HSEsol run on (11-20)-oriented SrSbAsO6 surface in #149, 10.2 Å thick film (remark: doubtful: it includes the strain energy of another functional's geometry) finished: γ_surf = 1.16 J/m^2
WC run on (11-20)-oriented BaAu6Ge surface in #166, 10.2 Å thick film (remark: doubtful: it includes the strain energy of another functional's geometry) finished: γ_surf = 1.02 J/m^2
BLYP run on (001)-oriented AuBiAs surface in #198, 9.8 Å thick film (remark: doubtful: it includes the strain energy of another functional's geometry) finished: γ_surf = 0.12 J/m^2
DFT (PBEsol) run on (001)-oriented ZrGa2Al3 surface in #15, 7.8 Å thick film finished: γ_surf = 0.93 J/m^2